lithium lanthanum iron oxide LiLa2FeO6 in #148, Ga-for-Fe substitution (Ga_Fe), 1/4 substitution by PBEsol+DMFT (remark: not the ground state) → largest paramagnetic-state d-shell local moment at long times 2.773 μ_B, maximum instantaneous local moment of a d shell 3.056 μ_B
AcLaTl2Te2Se2 in P2/m by HSE06 → V/N 37 Å³ per atom
intermetallic Pd4Sn in #43 by HISS → computed bandgap energy 0.0 eV
ordered GaSe0.75S0.25 in #31, neutral Ga vacancy (V_Ga) (site 1 of 4), supercell size: 32 atoms, reference: pure elements by r²SCAN+rVV10 → formation energy 2.7 eV
ordered InP0.5Sb0.5 in #156, neutral Sb vacancy (V_Sb) (site 2 of 3), supercell size: 36 atoms, reference: pure elements by MACE-MPA-0+D3(BJ) (machine-learned potential) → formation energy 0.6 eV
HfTi2N2 in Immm by HSE12s+SOC → computed bandgap energy 0.0 eV
hafnium cobalt silicide Hf3Co4Si4 in #71, neutral Si-on-Co antisite (Si_Co), supercell size: 33 atoms, reference: pure elements by HSE06 (remark: doubtful: it includes the strain energy of another functional's geometry) → formation energy -0.1 eV
intermetallic WCo2Ni, thin film exposing the (100) face, ~9 Å slab cut parallel to {110} of the tetragonal parent structure, with Pt occupying the outermost Co sites by GAM → DOS near E_F (about ±0.2 eV) 1.156 states/eV per atom
potassium thallium iodide KTlI2 in #12 by r2SCAN → electron band mass 0.43 m₀
thallium iron selenide TlFeSe2 in #12, (100) facet, thickness t = 10.3 Å by r²SCAN+SOC (remark: not the ground state; doubtful: it includes the strain energy of another functional's geometry) → γ_surf 0.2 J m-2
intermetallic Y2NiIn, thin film exposing the (110) face, around 7 Å in thickness, indices relative to the ordered structure's axes, outermost In exchanged for Mg by r2SCAN → WF 3.4 eV
intermetallic TiV5 in #12, Hf-for-Ti substitution (Hf_Ti), 1/4 substitution by HSE06 → substitutional energy 0.2 eV
ordered ZnS0.6Te0.4 in #8, neutral Te-on-S antisite (Te_S) (site 1 of 3), periodic cell with 30 atoms by HSE06 → mean outward NN displacement Δr around the defect 0.206 angstrom, maximum change in position of a host atom 0.209 angstrom
yttrium hafnium nitride YHfN2 in #166 by HSE06 → DOS near E_F (about ±0.2 eV) 0.186 states/eV per atom, average band velocity magnitude at E_F 10.29 10⁵ m/s
Ni2BaAs2O8 in #148, In-for-Ni substitution (In_Ni), 1/8 substitution by HSE06 (remark: doubtful: it includes the strain energy of another functional's geometry) → substitutional energy 2.7 eV
CaTi2O4 in Cmcm by HSE06 (remark: doubtful) → computed bandgap energy 0.6 eV